G0W0 from r2SCAN + r2SCAN relaxation energies run on monoclinic Al7BN8 in Cm, point defect P_B, ordered alloy (remark: the host's gap may be too narrow; not converged with the cell's size; not checked against measurements) finished: charge-state transition level (+2/0) referenced to the VBM = 3.68 eV, charge-state transition level (0/-2) referenced to the VBM = 4.48 eV